First-principles data

compound; space group; case; theory; result
Ta3WCo2; Fmm2; -; DFT (LDA); density of states N(E) averaged over approximately EF ± 0.2 eV 0.884 states/eV per atom
cubic inverse perovskite Ba3SnN; -; -; HISS; density of states N(E) averaged over approximately EF ± 0.2 eV 1.240 states/eV per atom
ScZn2Al; P4/mmm; -; DFT-PBEsol; "density of states N(E) averaged over approximately EF ± 0.2 eV 0.607 states/eV per atom; mean carrier speed at the Fermi energy 5.473 10⁵ m/s; G_Hill 53.51 GPa; polycrystalline Young's modulus (Hill) 133.5 GPa; elastic constant C11 139.3 GPa; elastic constant C12 59.81 GPa"
SrZn3; R-3m; -; BEEF-vdW; "density of states N(E) averaged over approximately EF ± 0.2 eV 0.517 states/eV per atom; mean carrier speed at the Fermi energy 6.738 10⁵ m/s"
MgZn2WAs4; I-42m; -; r2SCAN+SOC; density of states N(E) averaged over approximately EF ± 0.2 eV 0.072 states/eV per atom
W2MoCr; Fm-3m; -; HSEsol; "density of states N(E) averaged over approximately EF ± 0.2 eV 0.243 states/eV per atom; mean carrier speed at the Fermi energy 4.278 10⁵ m/s"
hexagonal ZrO; P-62m; +1.6% uniaxial strain along [1-100]; DFT (LDA); density of states N(E) averaged over approximately EF ± 0.2 eV 0.067 states/eV per atom
Ta2V2C3; R3m; on the lattice of Ta2Nb2C3; r2SCAN+rVV10; density of states N(E) averaged over approximately EF ± 0.2 eV 0.479 states/eV per atom
YZrTi2P2; I4mm; on the lattice of ScZrTi2P2; DFT-r2SCAN; density of states N(E) averaged over approximately EF ± 0.2 eV 0.697 states/eV per atom
Zr4RuCu; Cmmm; -; AM05; density of states N(E) averaged over approximately EF ± 0.2 eV 0.635 states/eV per atom
CaZn2; Fd-3m; -; DFT-PBEsol; "density of states N(E) averaged over approximately EF ± 0.2 eV 0.530 states/eV per atom; orientationally averaged unscreened plasma frequency 5.866 eV; orientationally averaged ρλ figure of merit 10.65 10⁻¹⁶ Ω m²"
V2AlC MAX phase; P63/mmc; -; SCAN+rVV10; density of states N(E) averaged over approximately EF ± 0.2 eV 0.531 states/eV per atom
TiV2S3Se3; P3m1; -; DFT (LDA); "density of states N(E) averaged over approximately EF ± 0.2 eV 0.582 states/eV per atom; electron spin polarization in an energy window around EF 5.12 %; largest local spin magnetic moment μ_spin 0.577 μB"
YFe2Ga2C; P4/mmm; -; r2SCAN+rVV10; density of states N(E) averaged over approximately EF ± 0.2 eV 0.487 states/eV per atom
Ge; P21/m; -; DFT (LDA); density of states N(E) averaged over approximately EF ± 0.2 eV 0.029 states/eV per atom
Zn2GaAl; C2/m; -; DFT (LDA); "density of states N(E) averaged over approximately EF ± 0.2 eV 0.282 states/eV per atom; mean carrier speed at the Fermi energy 13.87 10⁵ m/s"
CaZn2GaSi; I-4m2; on the lattice of CaZn2AlSi; GAM; density of states N(E) averaged over approximately EF ± 0.2 eV 0.166 states/eV per atom
ZrHfN2; R-3m; -; DFT-HSE06; "density of states N(E) averaged over approximately EF ± 0.2 eV 0.281 states/eV per atom; mean carrier speed at the Fermi energy 9.550 10⁵ m/s"
LaNiCuGa; R3m; +3% uniaxial strain along [1-100], other dimensions held; DFT-PBEsol; "density of states N(E) averaged over approximately EF ± 0.2 eV 0.704 states/eV per atom; mean carrier speed at the Fermi energy 3.914 10⁵ m/s; E_strained − E_unstrained 7.859 meV per atom; uniaxial stress (+ tensile, − compressive) 4.413 GPa"
ScTaIr2; Cmmm; -; r2SCAN+SOC; "density of states N(E) averaged over approximately EF ± 0.2 eV 0.678 states/eV per atom; mean carrier speed at the Fermi energy 4.389 10⁵ m/s"
Pt3Cd; Pm-3m; -1.6% biaxial strain in the (001) plane; DFT-HSE06; "density of states N(E) averaged over approximately EF ± 0.2 eV 0.716 states/eV per atom; mean carrier speed at the Fermi energy 5.397 10⁵ m/s; E_strained − E_unstrained 5.231 meV per atom; average in-plane stress (tensile positive) -3.313 GPa"
ScHf3N2S2; P3m1; -; DFT-HSE06; density of states N(E) averaged over approximately EF ± 0.2 eV 0.300 states/eV per atom
Cd2OTe; I-42d; +1.5% biaxial strain in the (001) plane; DFT (LDA); density of states N(E) averaged over approximately EF ± 0.2 eV 0.155 states/eV per atom
TaMoCuPt; Pmmm; on the lattice of TaMoIrPt; optB88-vdW; "density of states N(E) averaged over approximately EF ± 0.2 eV 0.882 states/eV per atom; mean carrier speed at the Fermi energy 3.903 10⁵ m/s"
Ca2HfZrAs4; P2/m; -; DFT-HSE06; "density of states N(E) averaged over approximately EF ± 0.2 eV 0.082 states/eV per atom; G_Hill 53.44 GPa; polycrystalline Young's modulus (Hill) 130.1 GPa; Hill-averaged Poisson ratio 0.218; longitudinal wave velocity of the polycrystalline aggregate 5.015 km/s; polycrystalline transverse sound velocity 3.013 km/s"
Zr4RhCu; Cmmm; -; DFT-PBEsol; "density of states N(E) averaged over approximately EF ± 0.2 eV 0.550 states/eV per atom; G_Hill 52.83 GPa; polycrystalline Young's modulus (Hill) 140.2 GPa; Hill-averaged Poisson ratio 0.327; longitudinal wave velocity of the polycrystalline aggregate 5.117 km/s; polycrystalline transverse sound velocity 2.593 km/s"
Ti2HfSn; Cmcm; -; r2SCAN+SOC; density of states N(E) averaged over approximately EF ± 0.2 eV 0.603 states/eV per atom
MgRhNi2C; P4/mmm; -; DFT (LDA); density of states N(E) averaged over approximately EF ± 0.2 eV 0.683 states/eV per atom
L12 Pt3Sn; -; -1% biaxial strain in the (001) plane; MS0; "density of states N(E) averaged over approximately EF ± 0.2 eV 0.300 states/eV per atom; mean carrier speed at the Fermi energy 3.422 10⁵ m/s; E_strained − E_unstrained 4.024 meV per atom; average in-plane stress (tensile positive) -3.400 GPa"
Ti2NbCu; Fm-3m; on the lattice of Ti2NbPd; AM05; "density of states N(E) averaged over approximately EF ± 0.2 eV 0.958 states/eV per atom; mean carrier speed at the Fermi energy 2.659 10⁵ m/s"
HgBe3S2Te2; R3m; -; optB88-vdW; density of states N(E) averaged over approximately EF ± 0.2 eV 0.194 states/eV per atom
Zr2BiSb; R3m; -; r2SCAN+SOC; "density of states N(E) averaged over approximately EF ± 0.2 eV 0.291 states/eV per atom; mean carrier speed at the Fermi energy 2.810 10⁵ m/s"